Calculated properties

[r2SCAN] Rb2Li3GaO4 (Ibam): energy above the convex hull = 0.0 meV per atom, energy of cohesion = 3.98 eV atom⁻¹, density = 4.00 g/cm^3
[r2SCAN+rVV10] CsLiTl2Br8 (R32): energy above the convex hull = 42 meV per atom, energy of cohesion = 2.58 eV atom⁻¹, density = 4.85 g/cm^3, ΔEf with SOC = -0.998 eV atom⁻¹